Relaxed structures from a DFT study of these cases:
- an O vacancy with added 2 H near the interface of amorphous La2O3 on amorphous HfO2
- an O vacancy near the interface of amorphous La2O3 on amorphous HfO2

They can include metastable forms and reference structures, such as a clean host or a free molecule. Learned potentials proposed many of the starting structures, and made any amorphous part.

A periodic cell (H2Hf40La36O133, charge +3, net moment 1 μB), relaxed in HSE06:
211
Lattice="11 0 0 0 11 0 0 0 24.8596" pbc="T T T"
La 1.921 9.249 0.039
O 4.432 6.22 0.315
Hf 9.59 7.163 0.279
O 8.255 2.249 0.357
La 1.115 4.805 0.404
O 0.499 7.499 0.791
La 7.591 10.623 0.923
O 0.742 10.923 0.908
La 4.536 2.07 0.989
La 7.564 4.394 1.414
O 8.822 8.561 1.438
O 0.267 3.001 1.542
O 5.914 8.594 1.558
O 9.496 5.652 1.659
O 2.806 8.587 2.009
O 5.894 0.596 2.299
O 4.38 3.717 2.626
La 4.005 6.083 2.738
O 1.564 5.623 2.938
La 0.635 0.74 3.004
O 6.402 5.822 3.021
La 0.723 7.844 3.166
La 4.516 9.711 3.157
La 7.71 7.751 3.335
O 9.325 0.225 3.377
O 8.073 3.48 3.524
La 10.583 4.188 3.588
O 3.113 0.516 3.795
La 7.418 1.252 4.095
O 9.727 7.728 4.419
O 0.837 9.88 4.411
O 1.006 2.554 4.518
La 3.453 2.728 4.501
O 4.027 7.761 4.635
O 6.55 9.444 4.565
La 6.52 4.575 5.003
O 4.145 4.784 5.508
O 5.765 2.344 5.626
La 9.749 10.04 5.621
O 10.255 4.423 5.838
O 7.332 6.566 5.818
La 2.4 10.618 5.999
O 8.345 0.813 6.18
La 5.742 8.168 6.338
La 2.735 6.545 6.551
La 9.633 6.518 6.604
O 0.736 7.583 6.563
O 2.86 1.942 6.759
La 0.609 2.764 6.918
O 0.458 10.968 7.059
O 3.374 8.936 7.38
La 6.632 1.098 7.617
O 9.282 8.773 7.636
La 4.205 3.672 7.787
O 1.876 4.629 7.814
O 6.214 9.689 8.02
O 4.524 6.094 8.096
La 0.58 8.939 8.48
O 6.416 3.267 8.652
O 9.586 5.895 8.924
O 0.639 2.483 9.307
La 4.298 9.592 9.393
O 4.583 0.859 9.501
La 8.07 9.179 9.536
O 7.747 0.516 9.608
La 7.709 4.864 9.856
La 0.421 4.952 9.901
O 1.764 7.194 9.88
O 2.11 10.262 9.923
La 3.858 6.333 10.241
O 6.375 7.327 10.246
La 9.89 1.144 10.306
O 10.259 9.668 10.316
La 2.404 1.437 10.379
O 3.553 3.829 10.357
O 9.441 3.554 10.621
H 4.477 3.801 10.717
La 6.138 1.628 11.207
H 6.286 7.637 11.156
O 5.979 3.92 11.541
O 3.929 8.434 11.588
La 1.317 8.892 11.76
O 0.173 1.403 12.245
O 8.317 1.415 12.21
O 8.133 5.516 12.192
O 3.795 1.501 12.308
O 10.828 7.108 12.306
O 7.709 9.635 12.253
O 1.165 4.72 12.36
O 4.396 5.771 12.572
La 9.586 3.368 12.935
La 8.708 7.712 13.031
La 3.151 3.661 13.113
Hf 6.386 5.158 13.112
O 2.018 10.633 13.311
Hf 4.215 7.643 13.419
Hf 8.087 0.046 13.61
O 6.023 0.791 13.602
O 6.292 7.231 13.634
O 2.211 7.551 13.619
Hf 0.794 6.171 13.761
Hf 3.85 0.299 14
Hf 0.437 0.652 14.123
O 9.869 9.926 14.082
O 9.609 1.563 14.548
O 4.439 9.401 14.471
O 1.363 2.366 14.64
O 5.319 4.211 14.585
O 10.629 4.631 14.712
O 2.432 5.041 14.935
O 7.806 5.761 14.925
O 4.097 1.989 15.024
O 10.268 7.276 14.975
Hf 6.211 2.293 15.111
O 7.66 8.99 15.417
O 4.534 6.991 15.488
O 7.551 0.698 15.636
Hf 6.612 7.184 15.789
O 2.74 10.865 15.926
O 7.977 3.21 16.037
Hf 1.123 3.772 16.045
Hf 9.726 9.005 16.031
Hf 9.437 5.577 16.133
O 10.981 0.018 16.176
Hf 4.169 4.894 16.214
O 5.174 0.137 16.462
Hf 3.947 9.138 16.465
Hf 9.282 1.464 16.665
O 5.408 3 16.936
O 2.909 3.446 16.909
O 0.414 5.711 16.89
O 8.661 7.264 17.025
Hf 6.842 10.283 17.063
Hf 3.729 1.534 17.21
O 10.669 2.924 17.172
O 2.25 8.385 17.218
O 5.763 8.495 17.226
O 5.941 5.577 17.276
O 8.836 10.448 17.436
Hf 1.43 10.358 17.554
O 3.362 6.056 17.664
O 10.848 8.948 17.715
Hf 7.119 3.687 17.848
O 1.814 1.385 18.045
O 8.75 4.937 17.986
O 7.897 1.82 18.2
O 3.506 10.361 18.245
Hf 1.437 6.642 18.331
O 1.408 4.534 19.006
Hf 4.839 6.266 19.019
O 6.238 10.347 18.996
O 10.109 1.061 19.148
O 4.568 1.711 19.166
Hf 0.55 2.65 19.189
Hf 8.874 6.536 19.206
O 8.461 8.511 19.236
Hf 9.845 10.014 19.327
O 10.841 6.99 19.643
O 0.921 10.309 19.555
O 6.845 6.529 19.714
O 7.004 3.431 19.841
O 4.414 4.578 19.874
Hf 4.461 10.822 19.963
O 2.707 6.676 20.089
O 4.781 7.98 20.089
Hf 6.682 8.669 20.179
Hf 8.424 1.871 20.335
O 9.913 3.332 20.302
Hf 5.235 2.87 20.8
Hf 2.412 4.702 20.833
O 8.457 10.765 20.777
O 1.69 2.646 20.865
O 3.136 9.684 21.137
O 10.337 9.163 21.248
O 9.062 5.91 21.273
O 5.721 9.996 21.421
O 0.628 5.25 21.503
Hf 1.215 9.994 21.473
O 6.701 1.712 21.635
O 4.111 1.092 21.673
Hf 3.593 7.702 21.838
O 7.556 8.005 21.837
Hf 10.81 7.066 21.931
O 3.7 3.53 22.068
Hf 10.114 4.07 22.265
O 6.088 4.285 22.276
O 9.093 2.219 22.407
Hf 7.332 5.978 22.445
O 1.528 8.175 22.423
Hf 8.568 9.628 22.548
O 2.977 5.895 22.573
O 1.106 0.461 22.731
O 5.359 6.737 22.691
Hf 2.449 2.074 22.865
Hf 4.993 10.773 23.132
Hf 7.276 2.621 23.445
O 0.635 3.165 23.387
O 8.377 4.437 23.374
O 9.708 8.144 23.353
Hf 4.471 4.846 23.595
O 4.097 8.885 23.647
O 10.58 5.792 23.653
O 6.691 9.509 23.852
O 9.073 10.775 24.008
O 3.39 0.674 24.16
O 6.074 1.045 24.212
O 7.42 6.663 24.413
O 3.059 3.514 24.467
La 10.464 1.492 24.584
Hf 5.695 7.806 24.61
O 5.86 3.688 24.719

A periodic cell (H2Hf40La36O133, charge +3, net moment 1 μB), relaxed in HSE06:
211
Lattice="11 0 0 0 11 0 0 0 24.8596" pbc="T T T"
La 1.926 9.288 0.016
O 4.446 6.208 0.308
Hf 9.606 7.179 0.271
O 8.251 2.249 0.356
La 1.134 4.813 0.41
O 0.517 7.511 0.756
La 7.587 10.621 0.902
O 0.76 10.966 0.903
La 4.519 2.047 0.99
La 7.585 4.394 1.408
O 8.868 8.594 1.434
O 0.244 3.028 1.54
O 5.966 8.622 1.532
O 9.466 5.709 1.683
O 2.81 8.658 1.978
O 5.953 0.644 2.314
O 4.215 3.656 2.566
La 4.002 5.944 2.782
O 1.529 5.63 2.875
La 0.725 0.77 3.008
O 6.395 5.816 3.017
La 0.76 7.854 3.123
La 4.55 9.734 3.12
La 7.768 7.722 3.3
O 9.415 0.296 3.418
O 8.076 3.508 3.524
La 10.604 4.195 3.598
O 3.156 0.538 3.81
La 7.498 1.29 4.083
O 9.775 7.7 4.41
O 0.863 9.87 4.381
O 1.069 2.593 4.52
O 6.65 9.44 4.526
La 3.522 2.715 4.615
O 3.917 8.188 4.824
La 6.538 4.62 5.051
O 4.174 5.064 5.069
O 5.81 2.405 5.647
La 9.787 10.02 5.588
O 7.356 6.602 5.842
O 10.208 4.334 5.85
La 2.478 10.417 5.949
O 8.428 0.847 6.21
La 5.771 8.242 6.286
La 2.812 6.414 6.595
La 9.691 6.472 6.584
O 0.819 7.49 6.574
O 2.884 1.8 6.749
La 0.597 2.611 6.884
O 0.52 10.846 7.019
La 6.685 1.114 7.582
O 9.32 8.733 7.602
O 3.364 8.771 7.588
O 1.867 4.478 7.726
O 6.195 9.752 7.969
O 4.514 5.698 8.13
La 4.027 3.361 8.231
La 0.632 8.873 8.471
O 6.454 3.087 8.912
O 9.627 5.846 8.9
O 0.672 2.375 9.317
La 4.308 9.654 9.432
O 4.468 0.967 9.528
La 8.094 9.131 9.46
O 7.722 0.439 9.617
La 7.779 4.859 9.829
La 0.503 4.845 9.879
O 1.743 7.09 9.919
O 2.099 10.211 9.968
La 3.873 6.299 10.223
O 6.381 7.329 10.167
La 9.85 1.1 10.302
O 10.245 9.638 10.299
O 3.368 3.916 10.492
O 9.477 3.532 10.604
La 2.268 1.34 10.655
La 6.147 1.586 11.135
H 5.031 4.003 11.115
H 6.275 7.635 11.077
O 5.916 3.959 11.558
O 3.941 8.45 11.585
La 1.321 8.835 11.755
O 0.16 1.383 12.246
O 8.312 1.444 12.198
O 8.1 5.516 12.154
O 10.812 7.125 12.346
O 7.713 9.679 12.274
O 3.874 1.549 12.35
O 1.052 4.693 12.416
O 4.451 5.809 12.573
La 9.659 3.363 12.922
La 3.144 3.735 13.035
La 8.716 7.772 13.022
Hf 6.421 5.254 13.192
O 2.049 10.703 13.226
Hf 4.214 7.675 13.415
Hf 8.091 0.094 13.625
O 6.044 0.817 13.626
O 2.214 7.536 13.617
O 6.308 7.285 13.656
Hf 0.76 6.179 13.807
Hf 3.878 0.336 14.018
O 9.874 9.919 14.096
Hf 0.453 0.631 14.152
O 9.617 1.553 14.546
O 4.433 9.419 14.466
O 1.348 2.363 14.637
O 5.318 4.232 14.578
O 10.606 4.623 14.737
O 2.419 5.056 14.929
O 7.778 5.773 14.912
O 10.237 7.267 14.987
O 4.108 2.013 15.05
Hf 6.216 2.338 15.105
O 7.65 9.024 15.437
O 4.539 7.009 15.486
O 7.546 0.751 15.66
Hf 6.619 7.218 15.825
O 2.707 10.87 15.897
Hf 1.127 3.771 16.04
Hf 9.71 8.999 16.043
O 8.007 3.273 16.055
Hf 9.4 5.528 16.149
O 10.974 0.026 16.183
Hf 4.161 4.911 16.203
O 5.146 0.125 16.444
Hf 3.94 9.152 16.46
Hf 9.285 1.479 16.69
O 5.416 3.013 16.936
O 2.911 3.463 16.91
O 0.389 5.72 16.887
O 8.617 7.243 17.016
Hf 6.832 10.317 17.067
Hf 3.727 1.549 17.208
O 10.664 2.949 17.171
O 2.243 8.398 17.215
O 5.753 8.518 17.239
O 5.934 5.589 17.273
O 8.829 10.455 17.433
Hf 1.424 10.366 17.554
O 3.351 6.068 17.654
O 10.84 8.949 17.717
Hf 7.109 3.7 17.869
O 1.809 1.401 18.026
O 8.75 4.936 18.021
O 7.872 1.827 18.199
O 3.494 10.381 18.233
Hf 1.424 6.64 18.326
O 1.403 4.542 19.001
Hf 4.823 6.272 19.017
O 6.232 10.366 18.995
O 10.094 1.078 19.097
O 4.568 1.72 19.159
Hf 0.548 2.66 19.186
Hf 8.867 6.543 19.22
O 8.455 8.521 19.221
Hf 9.836 10.028 19.322
O 10.838 6.992 19.644
O 0.909 10.339 19.551
O 6.832 6.537 19.698
O 7.008 3.444 19.857
O 4.413 4.578 19.865
Hf 4.453 10.83 19.959
O 2.707 6.674 20.083
O 4.77 7.988 20.082
Hf 6.672 8.67 20.165
Hf 8.419 1.882 20.341
O 9.919 3.326 20.307
Hf 5.231 2.873 20.803
Hf 2.41 4.707 20.833
O 8.466 10.782 20.771
O 1.692 2.647 20.856
O 3.13 9.688 21.127
O 10.333 9.164 21.234
O 9.056 5.907 21.272
O 5.719 9.999 21.407
O 0.624 5.25 21.5
Hf 1.209 9.996 21.466
O 6.695 1.712 21.633
O 4.11 1.095 21.664
Hf 3.591 7.703 21.837
O 7.556 8.005 21.813
Hf 10.81 7.068 21.928
O 3.697 3.531 22.059
Hf 10.112 4.074 22.273
O 6.088 4.282 22.285
O 9.081 2.228 22.405
O 1.526 8.175 22.411
Hf 7.331 5.984 22.453
Hf 8.56 9.632 22.539
O 2.978 5.895 22.569
O 1.102 0.458 22.725
O 5.361 6.738 22.681
Hf 2.444 2.075 22.858
Hf 4.997 10.77 23.121
O 9.698 8.146 23.336
Hf 7.267 2.623 23.448
O 0.631 3.162 23.379
O 8.374 4.441 23.387
Hf 4.472 4.838 23.601
O 4.1 8.884 23.636
O 10.579 5.795 23.653
O 6.695 9.508 23.828
O 9.081 10.776 23.995
O 3.387 0.66 24.145
O 6.075 1.038 24.204
O 3.055 3.5 24.448
O 7.422 6.678 24.409
La 10.459 1.504 24.595
Hf 5.687 7.8 24.611
O 5.855 3.683 24.731

A periodic cell (H2Hf40La36O133, charge +2), relaxed in HSE06:
211
Lattice="11 0 0 0 11 0 0 0 24.8596" pbc="T T T"
La 1.925 9.272 0.019
O 4.454 6.191 0.315
Hf 9.608 7.162 0.279
O 8.254 2.234 0.362
La 1.141 4.797 0.42
O 0.516 7.499 0.77
La 7.594 10.604 0.913
O 0.763 10.955 0.899
La 4.515 2.028 1.001
La 7.579 4.381 1.416
O 8.86 8.572 1.44
O 0.244 3.014 1.536
O 5.963 8.605 1.541
O 9.469 5.685 1.683
O 2.809 8.65 1.977
O 5.954 0.624 2.311
O 4.197 3.642 2.563
La 4.009 5.936 2.804
O 1.531 5.612 2.879
La 0.721 0.749 3.009
O 6.402 5.796 3.028
La 0.768 7.835 3.141
La 4.546 9.722 3.126
La 7.765 7.708 3.319
O 9.407 0.264 3.395
O 8.072 3.486 3.518
La 10.59 4.182 3.598
O 3.152 0.534 3.793
La 7.498 1.267 4.084
O 9.777 7.678 4.409
O 0.863 9.853 4.382
O 1.048 2.575 4.511
O 6.647 9.434 4.532
La 3.51 2.706 4.625
O 3.926 8.144 4.799
La 6.547 4.598 5.072
O 4.188 5.046 5.062
O 5.811 2.374 5.605
La 9.786 9.995 5.599
O 10.149 4.301 5.836
O 7.352 6.596 5.845
La 2.477 10.403 5.964
O 8.45 0.845 6.207
La 5.761 8.234 6.296
La 2.818 6.381 6.612
La 9.689 6.444 6.611
O 0.824 7.466 6.575
O 2.87 1.75 6.732
La 0.551 2.579 6.868
O 0.517 10.801 7.02
La 6.686 1.114 7.581
O 1.842 4.428 7.632
O 9.315 8.718 7.599
O 3.403 8.772 7.573
O 6.192 9.747 7.965
O 4.494 5.636 8.132
La 3.953 3.301 8.275
La 0.627 8.836 8.486
O 6.456 3.078 8.867
O 9.645 5.843 8.901
O 0.636 2.319 9.273
La 4.317 9.675 9.443
O 4.422 1.014 9.52
La 8.09 9.133 9.471
O 7.705 0.44 9.6
La 0.547 4.8 9.889
La 7.767 4.855 9.868
O 1.794 7.04 9.908
O 2.109 10.178 9.958
O 6.41 7.31 10.168
La 9.813 1.093 10.291
La 3.939 6.209 10.251
O 10.243 9.629 10.282
O 3.043 3.903 10.433
O 9.488 3.517 10.608
La 2.209 1.314 10.678
La 6.106 1.775 11.117
H 6.286 7.629 11.07
O 6.032 4.025 11.53
O 3.97 8.417 11.571
La 1.371 8.782 11.747
O 0.149 1.375 12.241
O 8.308 1.425 12.179
O 8.188 5.548 12.194
O 3.856 1.569 12.345
O 7.711 9.644 12.276
O 1.01 4.687 12.444
O 10.843 7.145 12.375
O 4.432 5.787 12.591
La 9.676 3.365 12.914
La 3.161 3.768 12.944
La 8.721 7.74 13.043
Hf 6.447 5.154 13.128
O 2.048 10.692 13.209
Hf 4.252 7.659 13.411
Hf 8.064 0.084 13.589
O 6.039 0.839 13.621
H 7.269 3.314 13.643
O 2.245 7.513 13.622
O 6.314 7.232 13.66
Hf 0.771 6.176 13.833
Hf 3.876 0.342 14.006
Hf 0.433 0.602 14.134
O 9.863 9.919 14.105
O 4.44 9.424 14.447
O 9.611 1.549 14.544
O 1.353 2.316 14.639
O 5.311 4.245 14.596
O 10.618 4.604 14.756
O 2.422 5.031 14.925
O 7.814 5.756 14.946
O 10.262 7.26 15.011
O 4.133 1.99 15.071
Hf 6.234 2.357 15.091
O 4.529 7.022 15.497
O 7.657 8.98 15.456
O 7.534 0.733 15.661
Hf 6.618 7.17 15.812
O 2.718 10.854 15.897
Hf 1.136 3.728 16.019
Hf 9.718 8.991 16.047
O 8.025 3.249 16.085
O 10.98 0.011 16.182
Hf 4.143 4.902 16.188
Hf 9.419 5.512 16.171
Hf 3.956 9.13 16.446
O 5.148 0.075 16.465
Hf 9.282 1.467 16.672
O 5.441 2.968 16.94
O 2.921 3.444 16.912
O 0.416 5.7 16.898
O 8.653 7.226 17.05
Hf 6.841 10.279 17.064
Hf 3.743 1.525 17.205
O 10.678 2.924 17.178
O 2.251 8.386 17.212
O 5.761 8.483 17.247
O 5.93 5.563 17.273
O 8.837 10.452 17.44
Hf 1.437 10.35 17.55
O 3.355 6.056 17.66
O 10.848 8.941 17.724
Hf 7.118 3.678 17.881
O 1.821 1.385 18.032
O 8.759 4.915 18.04
O 7.904 1.819 18.221
O 3.498 10.361 18.243
Hf 1.434 6.631 18.327
O 1.413 4.529 19.016
Hf 4.834 6.258 19.012
O 6.24 10.346 18.998
O 10.116 1.059 19.147
O 4.579 1.704 19.166
Hf 0.559 2.646 19.188
Hf 8.876 6.538 19.214
O 8.461 8.517 19.233
Hf 9.849 10.016 19.328
O 0.927 10.31 19.553
O 6.843 6.524 19.699
O 10.846 6.982 19.654
O 7.015 3.428 19.871
O 4.425 4.567 19.871
Hf 4.461 10.813 19.958
O 2.714 6.662 20.093
O 4.778 7.97 20.087
Hf 6.678 8.656 20.168
Hf 8.434 1.866 20.35
O 9.93 3.317 20.318
Hf 5.238 2.857 20.808
Hf 2.418 4.694 20.837
O 8.468 10.766 20.783
O 1.704 2.632 20.861
O 3.142 9.673 21.139
O 10.341 9.154 21.243
O 9.064 5.895 21.282
O 5.726 9.983 21.413
O 0.634 5.238 21.511
Hf 1.218 9.981 21.468
O 6.701 1.697 21.644
O 4.116 1.08 21.669
Hf 3.599 7.686 21.84
O 7.561 7.99 21.82
Hf 10.814 7.054 21.932
O 3.705 3.517 22.064
Hf 10.117 4.063 22.279
O 6.094 4.268 22.294
O 9.089 2.215 22.418
O 1.532 8.161 22.416
Hf 7.337 5.97 22.458
Hf 8.564 9.617 22.545
O 2.985 5.881 22.58
O 1.107 0.445 22.725
O 5.367 6.723 22.687
Hf 2.449 2.061 22.86
Hf 5.001 10.755 23.125
O 9.703 8.13 23.343
O 0.638 3.148 23.383
O 8.379 4.428 23.393
Hf 7.27 2.609 23.455
Hf 4.478 4.824 23.608
O 4.105 8.868 23.645
O 10.586 5.781 23.662
O 6.7 9.492 23.836
O 9.086 10.76 24.003
O 3.39 0.644 24.148
O 6.078 1.022 24.209
O 7.425 6.662 24.415
O 3.059 3.484 24.451
La 10.46 1.493 24.597
Hf 5.691 7.786 24.618
O 5.856 3.664 24.738

A periodic cell (H2Hf40La36O133, charge +1, net moment 1 μB), relaxed in HSE06:
211
Lattice="11 0 0 0 11 0 0 0 24.8596" pbc="T T T"
La 1.956 9.304 0.03
O 4.456 6.207 0.309
Hf 9.662 7.19 0.296
O 8.273 2.229 0.365
La 1.18 4.822 0.421
O 0.555 7.541 0.804
La 7.606 10.625 0.883
O 0.734 10.943 0.887
La 4.491 2.009 1.115
La 7.59 4.412 1.4
O 8.878 8.625 1.392
O 0.282 3.045 1.534
O 5.938 8.649 1.532
O 9.488 5.728 1.702
O 2.893 8.675 1.983
O 6.084 0.665 2.309
O 4.378 3.76 2.564
La 4.072 6.023 2.758
O 1.601 5.645 2.858
La 0.862 0.819 2.981
O 6.455 5.868 2.969
La 4.594 9.841 3.102
O 3.329 0.895 3.215
La 0.894 7.899 3.202
La 7.859 7.754 3.301
O 9.582 0.336 3.507
O 8.139 3.535 3.497
La 10.627 4.222 3.595
La 7.613 1.284 4.082
O 9.887 7.813 4.397
O 6.798 9.541 4.397
O 1.148 9.954 4.391
O 1.131 2.646 4.505
La 3.57 2.829 4.587
O 4.01 8.343 4.891
La 6.59 4.674 4.996
O 4.209 5.154 5.046
O 5.895 2.474 5.533
La 9.958 10.053 5.601
O 7.428 6.69 5.685
O 10.178 4.325 5.833
La 2.729 10.457 6.122
O 8.514 0.831 6.234
La 5.898 8.452 6.22
La 9.674 6.474 6.62
O 0.814 7.375 6.552
O 2.916 1.873 6.703
La 2.862 6.427 6.655
La 0.607 2.618 6.861
O 5.151 10.458 7.127
O 0.678 10.768 7.073
La 6.663 1.187 7.493
O 9.285 8.747 7.591
O 1.864 4.461 7.707
O 3.078 8.674 7.72
O 4.579 5.654 8.229
La 3.945 3.312 8.358
H 5.678 7.048 8.531
La 0.691 8.812 8.469
O 6.016 7.95 8.742
O 6.494 3.023 8.942
O 9.593 5.856 8.919
O 0.568 2.243 9.256
La 4.329 9.777 9.314
O 7.439 0.103 9.531
O 4.288 1.139 9.577
La 8.191 8.911 9.618
La 0.535 4.788 9.905
La 7.787 4.778 9.93
O 1.714 6.984 9.996
O 2.147 10.15 9.998
La 9.684 1.044 10.237
La 3.868 6.269 10.311
O 10.285 9.635 10.307
O 2.967 3.941 10.474
O 9.497 3.449 10.592
La 2.117 1.277 10.716
La 6.014 1.714 11.132
O 5.966 3.966 11.562
O 3.971 8.4 11.555
La 1.34 8.772 11.754
O 8.249 1.381 12.12
O 0.055 1.261 12.201
O 8.256 5.32 12.334
O 7.734 9.615 12.302
O 3.806 1.548 12.374
O 10.801 7.135 12.398
O 0.963 4.657 12.454
O 4.388 5.771 12.608
La 9.656 3.335 12.917
La 3.142 3.76 12.931
La 8.652 7.663 13.046
Hf 6.424 5.108 13.132
O 2.014 10.665 13.231
Hf 4.26 7.655 13.391
Hf 8.039 0.068 13.581
O 6.008 0.8 13.631
O 2.241 7.478 13.605
H 7.23 3.244 13.663
O 6.295 7.177 13.713
Hf 0.749 6.16 13.831
Hf 3.838 0.32 14.026
Hf 0.378 0.554 14.117
O 9.841 9.891 14.129
O 9.561 1.516 14.526
O 4.42 9.406 14.456
O 1.302 2.283 14.604
O 5.292 4.224 14.612
O 10.6 4.583 14.769
O 2.401 5.002 14.929
O 7.798 5.729 15.006
O 10.263 7.233 15.039
O 4.11 1.965 15.093
Hf 6.21 2.322 15.105
O 4.496 7.013 15.515
O 7.63 8.941 15.492
O 7.51 0.697 15.669
Hf 6.584 7.129 15.84
O 2.706 10.827 15.912
Hf 1.112 3.687 15.999
O 7.999 3.202 16.093
Hf 9.696 8.963 16.055
O 10.965 0.012 16.186
Hf 4.111 4.88 16.192
Hf 9.425 5.511 16.187
O 5.134 0.049 16.481
Hf 3.94 9.096 16.454
Hf 9.258 1.446 16.666
O 2.892 3.418 16.915
O 0.421 5.662 16.917
O 5.423 2.946 16.958
O 8.673 7.218 17.087
Hf 6.827 10.246 17.071
Hf 3.734 1.503 17.221
O 10.668 2.893 17.184
O 2.234 8.363 17.226
O 5.909 5.538 17.284
O 5.735 8.451 17.279
O 8.822 10.445 17.453
Hf 1.424 10.335 17.553
O 3.345 6.032 17.677
O 10.832 8.944 17.729
Hf 7.109 3.656 17.884
O 1.812 1.365 18.048
O 8.744 4.899 18.046
O 7.915 1.809 18.239
Hf 1.429 6.599 18.343
O 3.486 10.342 18.256
O 1.414 4.518 19.043
Hf 4.826 6.242 19.024
O 6.23 10.329 19.006
O 10.12 1.049 19.198
O 4.571 1.689 19.182
Hf 0.559 2.636 19.202
Hf 8.868 6.527 19.22
O 8.456 8.507 19.251
Hf 9.844 10.008 19.335
O 0.924 10.291 19.558
O 6.837 6.514 19.696
O 10.84 6.971 19.661
O 7.007 3.408 19.878
O 4.42 4.552 19.888
Hf 4.452 10.798 19.966
O 2.712 6.646 20.11
O 4.772 7.952 20.104
Hf 6.669 8.644 20.178
O 9.932 3.322 20.327
Hf 8.438 1.861 20.367
Hf 5.238 2.844 20.822
O 8.454 10.757 20.788
O 1.711 2.623 20.873
Hf 2.42 4.681 20.862
O 3.134 9.659 21.141
O 10.34 9.148 21.246
O 9.065 5.886 21.3
O 5.715 9.972 21.42
O 0.635 5.237 21.523
Hf 1.216 9.977 21.475
O 4.11 1.071 21.681
O 6.695 1.683 21.668
O 7.558 7.977 21.826
Hf 10.816 7.053 21.938
Hf 3.599 7.675 21.856
O 3.714 3.507 22.089
Hf 10.118 4.065 22.29
O 6.106 4.264 22.296
O 9.087 2.226 22.419
O 1.531 8.16 22.431
Hf 7.343 5.967 22.483
Hf 8.564 9.611 22.541
O 2.986 5.87 22.601
O 1.114 0.443 22.732
O 5.37 6.716 22.696
Hf 2.46 2.052 22.886
Hf 5.007 10.768 23.134
O 9.706 8.129 23.344
O 0.652 3.152 23.385
O 8.389 4.428 23.422
Hf 7.264 2.605 23.478
Hf 4.495 4.806 23.629
O 4.116 8.873 23.641
O 10.605 5.793 23.68
O 6.71 9.499 23.826
O 9.094 10.787 23.963
O 3.388 0.631 24.164
O 6.069 1.027 24.235
O 7.428 6.67 24.429
O 3.073 3.478 24.482
La 10.469 1.503 24.602
Hf 5.703 7.8 24.618
O 5.874 3.671 24.741
